Q: What does DD-PBE0 on HSE06 geometries give for N<sub>O</sub>-Al<sub>Si</sub> in Si<sub>2</sub>N<sub>2</sub>O (space group Cmc2<sub>1</sub>) (charge 0, spin 1, about C1 symmetry, nucleus: N with 3 Si at 1.70 to 1.74 Å, 2.73 Å from the atom with the most spin)?
A: The isotropic hyperfine parameter A<sub>iso</sub> of ¹⁴N is 3.55 MHz, the dipolar hyperfine coupling T of ¹⁴N (A∥ = A<sub>iso</sub> + 2T) is 1.79 MHz, the C<sub>Q</sub>(¹⁴N) is -1.96 MHz and the spin density integrated over the atom's Voronoi cell is 0.057 electrons.

Task: estimate the PBEsol on HSE06 geometries result for V<sub>B</sub>-Si<sub>B</sub> in c-BN (charge -1, spin 1/2, about Cs symmetry, nucleus: N with 3 B at 1.52 Å, with the most spin).
Answer: isotropic hyperfine parameter A<sub>iso</sub> of ¹⁴N 35.5 MHz, dipolar hyperfine coupling T of ¹⁴N (A∥ = A<sub>iso</sub> + 2T) 28.2 MHz, C<sub>Q</sub>(¹⁴N) 1.30 MHz and spin density integrated over the atom's Voronoi cell 0.531 electrons

Task: estimate the PBEsol on HSE06 geometries result for a vanadium dopant on a Si site in β-Si<sub>3</sub>N<sub>4</sub> (space group P6<sub>3</sub>/m) (charge -1, spin 1, about Cs symmetry, nucleus: N with 2 Si at 1.68 Å and 1 V at 1.88 Å, 1.88 Å from the atom with the most spin).
Answer: isotropic hyperfine parameter A<sub>iso</sub> of ¹⁴N -3.91 MHz, dipolar hyperfine coupling T of ¹⁴N (A∥ = A<sub>iso</sub> + 2T) 0.34 MHz, C<sub>Q</sub>(¹⁴N) 1.06 MHz and spin density integrated over the atom's Voronoi cell 0.010 electrons

Task: estimate the r²SCAN on HSE06 geometries result for Mg<sub>Al</sub>-Be<sub>Al</sub> in AlN (charge 0, spin 1, about C1 symmetry, nucleus: N with 1 Be at 1.70 Å, 2 Al at 1.92 to 1.95 Å and 1 Mg at 2.21 Å, 3.22 Å from the atom with the most spin) (remark: in a test radical the isotropic part was over 25% off the all-electron value).
Answer: isotropic hyperfine parameter A<sub>iso</sub> of ¹⁴N 19.8 MHz and dipolar hyperfine coupling T of ¹⁴N (A∥ = A<sub>iso</sub> + 2T) 15.4 MHz

Q: What does PBEsol on HSE06 geometries give for Ca on Ga's site next to interstitial F in wurtzite GaN (space group P63mc) (charge -1, spin 1/2, about C1 symmetry, nucleus: N with 3 Ga at 1.89 to 2.04 Å and 1 Ca at 2.40 Å, with the most spin)?
A: The isotropic hyperfine parameter A<sub>iso</sub> of ¹⁴N is 17.0 MHz, the dipolar hyperfine coupling T of ¹⁴N (A∥ = A<sub>iso</sub> + 2T) is 27.6 MHz, the C<sub>Q</sub>(¹⁴N) is 2.51 MHz and the spin density integrated over the atom's Voronoi cell is 0.588 electrons.

Q: What does DD-PBE0 on HSE06 geometries give for P<sub>Si</sub>-N<sub>O</sub> in HfSiO<sub>4</sub> (space group I4<sub>1</sub>/amd) (charge +1, spin 1/2, about Cs symmetry, nucleus: N with 1 P at 1.63 Å and 2 Hf at 2.24 to 2.32 Å, part of the defect and with the most spin)?
A: The isotropic hyperfine parameter A<sub>iso</sub> of ¹⁴N is 25.0 MHz, the dipolar hyperfine coupling T of ¹⁴N (A∥ = A<sub>iso</sub> + 2T) is 38.9 MHz, the C<sub>Q</sub>(¹⁴N) is 5.45 MHz and the spin density integrated over the atom's Voronoi cell is 0.844 electrons.